ordered TaPtSi0.25Ge0.75 (space group Cm, monoclinic); DFT-PBEsol; density of states within about 0.4 eV of the Fermi level 0.351 states/eV per atom; shear modulus (Hill average) 80.73 GPa; Young's modulus (Hill average) 214.1 GPa; highest zone-centre vibration of the computed cell 360.2 cm⁻¹; energy of mixing from TaPtGe and TaPtSi in the P21/m structure 5.410 meV/atom; Poisson's ratio (Hill average) 0.326